crystal  space group  case  theory  remark  result
InGa3N2As2  Cm  (010) surface, 9.0 Å film  DFT (r2SCAN)  -  nearest-neighbor distance averaged over all atoms 2.095 angstrom; film thickness (nucleus to nucleus) 8.643 angstrom; minimum atomic pair distance r_min 1.876 angstrom
Hf4VGa3  I4/mcm  (101) surface, 11.6 Å film  DFT (r2SCAN)  -  nearest-neighbor distance averaged over all atoms 2.671 angstrom; film thickness (nucleus to nucleus) 10.52 angstrom; minimum atomic pair distance r_min 2.355 angstrom
orthorhombic RbBa2TaO5(100) slab  Immm, no. 71  6.1-Å-thick slab  hybrid DFT (HSE06)  -  nearest-neighbor distance averaged over all atoms 2.235 angstrom; film thickness (nucleus to nucleus) 4.183 angstrom; minimum atomic pair distance r_min 1.899 angstrom
trigonal Zr3RuRh2(10-10) slab  P-3m1, no. 164  8.0-Å-thick slab  DFT (r2SCAN)  -  nearest-neighbor distance averaged over all atoms 2.678 angstrom; film thickness (nucleus to nucleus) 6.548 angstrom; minimum atomic pair distance r_min 2.597 angstrom
InAlS2  Ima2  (010) surface, 4.5 Å film  hybrid DFT (HSE06)  -  nearest-neighbor distance averaged over all atoms 2.306 angstrom; film thickness (nucleus to nucleus) 2.965 angstrom; minimum atomic pair distance r_min 2.095 angstrom
monoclinic V4Mo5(110) slab  C2/m, no. 12  3.7-Å-thick slab  DFT (r2SCAN)  -  nearest-neighbor distance averaged over all atoms 2.365 angstrom; film thickness (nucleus to nucleus) 2.205 angstrom; minimum atomic pair distance r_min 2.233 angstrom
orthorhombic Sc2SbS(001) slab  Pnma, no. 62  19.6-Å-thick slab  DFT (r2SCAN)  -  nearest-neighbor distance averaged over all atoms 2.602 angstrom; film thickness (nucleus to nucleus) 18.82 angstrom; minimum atomic pair distance r_min 2.370 angstrom
tetragonal ZrPd2Au(100) slab  I4/mmm, no. 139  6.0-Å-thick slab  DFT (r2SCAN)  -  nearest-neighbor distance averaged over all atoms 2.798 angstrom; film thickness (nucleus to nucleus) 4.101 angstrom; minimum atomic pair distance r_min 2.759 angstrom
tetragonal NiCu2Al3(101) slab  P4/mmm, no. 123  11.2-Å-thick slab  DFT (r2SCAN)  -  nearest-neighbor distance averaged over all atoms 2.466 angstrom; film thickness (nucleus to nucleus) 10.11 angstrom; minimum atomic pair distance r_min 2.392 angstrom
tetragonal CaNi4Sn6(001) slab  I-42m, no. 121  14.0-Å-thick slab  DFT (r2SCAN)  -  nearest-neighbor distance averaged over all atoms 2.586 angstrom; film thickness (nucleus to nucleus) 13.59 angstrom; minimum atomic pair distance r_min 2.438 angstrom
Mg6PtGa2  P-62m  (10-10) surface, 20.1 Å film  DFT (r2SCAN)  -  nearest-neighbor distance averaged over all atoms 2.770 angstrom; film thickness (nucleus to nucleus) 18.10 angstrom; minimum atomic pair distance r_min 2.647 angstrom
Lu2PbCl2  R-3m  sheet, 2 layers  r2SCAN+D3(BJ)  -  nearest-neighbor distance averaged over all atoms 2.830 angstrom; out-of-plane distance between the outermost atoms 15.61 angstrom; mean layer spacing 9.207 angstrom
SrPdAuAs2  P4/nmm  (100) surface, 4.5 Å film  DFT (r2SCAN)  -  nearest-neighbor distance averaged over all atoms 2.633 angstrom; film thickness (nucleus to nucleus) 2.726 angstrom; minimum atomic pair distance r_min 2.488 angstrom
tetragonal Li4UO5(110) slab  I4/m, no. 87  4.7-Å-thick slab  hybrid DFT (HSE06)  -  nearest-neighbor distance averaged over all atoms 1.922 angstrom; film thickness (nucleus to nucleus) 3.435 angstrom; minimum atomic pair distance r_min 1.848 angstrom
perovskite zinc metagermanate(100) slab  Pnma, no. 62  10.1-Å-thick slab  hybrid DFT (HSE06)  -  nearest-neighbor distance averaged over all atoms 1.870 angstrom; film thickness (nucleus to nucleus) 9.675 angstrom; minimum atomic pair distance r_min 1.771 angstrom
Heusler ScNi2Al(110) slab  -  6.3-Å-thick slab  DFT (r2SCAN)  -  nearest-neighbor distance averaged over all atoms 2.503 angstrom; film thickness (nucleus to nucleus) 4.522 angstrom; minimum atomic pair distance r_min 2.408 angstrom
monoclinic Pt3TiTeSe7  Cm, no. 8  sheet, thickness 1 layer  r2SCAN+D3(BJ)  -  nearest-neighbor distance averaged over all atoms 2.496 angstrom; out-of-plane distance between the outermost atoms 3.168 angstrom; unit cell dimension a 7.319 angstrom; b 12.58 angstrom
orthorhombic MoCoGe(001) slab  Pnma, no. 62  13.9-Å-thick slab  DFT (r2SCAN)  -  nearest-neighbor distance averaged over all atoms 2.390 angstrom; film thickness (nucleus to nucleus) 12.95 angstrom; minimum atomic pair distance r_min 2.270 angstrom
orthorhombic V2MoGe6(001) slab  C222, no. 21  6.6-Å-thick slab  DFT-PBEsol  -  nearest-neighbor distance averaged over all atoms 2.576 angstrom; film thickness (nucleus to nucleus) 4.668 angstrom; minimum atomic pair distance r_min 2.492 angstrom
orthorhombic RuCo2Ni2Al5(010) slab  Amm2, no. 38  8.0-Å-thick slab  DFT-PBEsol  -  nearest-neighbor distance averaged over all atoms 2.441 angstrom; film thickness (nucleus to nucleus) 6.293 angstrom; minimum atomic pair distance r_min 2.382 angstrom
orthorhombic TaNiGe(001) slab  Pnma, no. 62  7.1-Å-thick slab  DFT (r2SCAN)  -  nearest-neighbor distance averaged over all atoms 2.448 angstrom; film thickness (nucleus to nucleus) 5.966 angstrom; minimum atomic pair distance r_min 2.345 angstrom
Sc2PtPdGa4  -  (010) film, slab thickness of about 8 Å, indexed in the ordered cell, Ga atoms nearest the surface replaced with Sn  DFT-PBEsol  -  nearest-neighbor distance averaged over all atoms 2.579 angstrom; out-of-plane distance between the outermost atoms 7.297 angstrom; substituent–host NN distance in the slab 2.596 angstrom
Hf2Se3  P21/m  (110) surface, 12.7 Å film  DFT (r2SCAN)  -  nearest-neighbor distance averaged over all atoms 2.575 angstrom; film thickness (nucleus to nucleus) 11.74 angstrom; minimum atomic pair distance r_min 2.436 angstrom
rhombohedral MgLa2MnO6(11-20) slab  R-3, no. 148  5.5-Å-thick slab  hybrid DFT (HSE06)  -  nearest-neighbor distance averaged over all atoms 1.949 angstrom; film thickness (nucleus to nucleus) 4.705 angstrom; minimum atomic pair distance r_min 1.778 angstrom
rhombohedral potassium hexafluoroplatinate(V)  R-3m, no. 166  (11-20) face, 3.8-Å-thick slab  DFT (r2SCAN)  -  nearest-neighbor distance averaged over all atoms 1.997 angstrom; film thickness (nucleus to nucleus) 2.616 angstrom; minimum atomic pair distance r_min 1.894 angstrom
orthorhombic YbAu3(100) slab  Pmmn, no. 59  4.9-Å-thick slab  DFT (r2SCAN)  doubtful  nearest-neighbor distance averaged over all atoms 2.927 angstrom; film thickness (nucleus to nucleus) 3.074 angstrom; minimum atomic pair distance r_min 2.882 angstrom
tetragonal Rh8Co(110) slab  I4/mmm, no. 139  11.3-Å-thick slab  DFT (r2SCAN)  not the ground state  nearest-neighbor distance averaged over all atoms 2.604 angstrom; film thickness (nucleus to nucleus) 9.310 angstrom; minimum atomic pair distance r_min 2.576 angstrom
tetragonal Cd4FeOSe4(100) slab  I-4, no. 82  9.1-Å-thick slab  DFT (r2SCAN)  -  nearest-neighbor distance averaged over all atoms 2.317 angstrom; film thickness (nucleus to nucleus) 8.758 angstrom; minimum atomic pair distance r_min 2.063 angstrom
RbMgAgTe2  I-4m2  (100) surface, 11.2 Å film  hybrid DFT (HSE06)  -  nearest-neighbor distance averaged over all atoms 2.942 angstrom; film thickness (nucleus to nucleus) 9.780 angstrom; minimum atomic pair distance r_min 2.680 angstrom
orthorhombic vanadium disulfide  Cmce, no. 64  sheet, 3-layer-thick film  rev-vdW-DF2  -  nearest-neighbor distance averaged over all atoms 2.348 angstrom; out-of-plane distance between the outermost atoms 14.76 angstrom; mean layer spacing 5.890 angstrom
trigonal MnPbTeO6(11-20) slab  P312, no. 149  7.7-Å-thick slab  hybrid DFT (HSE06)  not the ground state  nearest-neighbor distance averaged over all atoms 1.892 angstrom; film thickness (nucleus to nucleus) 7.364 angstrom; minimum atomic pair distance r_min 1.698 angstrom
monoclinic FeCoSb4(110) slab  P2/m, no. 10  5.6-Å-thick slab  DFT-PBEsol  -  nearest-neighbor distance averaged over all atoms 2.468 angstrom; film thickness (nucleus to nucleus) 3.237 angstrom; minimum atomic pair distance r_min 2.443 angstrom